Calculated properties

transition-state theory on HSE06-D3(BJ)//r2SCAN+rVV10 run on amorphous Al2O3 with 7.2×10¹⁴ OH/cm², bis(ethylcyclopentadienyl)ruthenium adsorbed on a full inhibitor layer of acetylacetone (enol) (bound by Hacac + OH* → C5H7O2* + H2O; 3.6 per nm²), less one molecule per cell,, surface cell area 1.11 nm² (remark: not checked against measurements; one patch of a glass that a learned potential made; the slab has a lower form; with estimated vibrations) finished: Arrhenius desorption activation energy of the intact molecule at 250 °C = 0.66 eV, log10 of the molecular desorption rate constant in s⁻¹ at 150 °C = 10.4, log10 of the molecular desorption rate constant in s⁻¹ at 250 °C = 11.9, log10 of the molecular desorption rate constant in s⁻¹ at 350 °C = 12.9
transition-state theory on rev-vdW-DF2//r2SCAN+rVV10 run on hydroxylated m-ZrO2(-111) surface (4.5 bridging OH/nm²), MoO2Cl2 adsorbed on a full inhibitor layer of bis(dimethylamino)dimethylsilane (bound by SiMe2(NMe2)2 + H* → SiC4H12N* + C2H7N; 2.3 per nm²), less one molecule per cell,, A = 1.33 nm², P = 10 Pa (remark: not checked against measurements; with estimated vibrations) finished: log10(equilibrium coverage) of the molecularly adsorbed species at 400 °C, as a fraction of sites and with reactions neglected = 0.0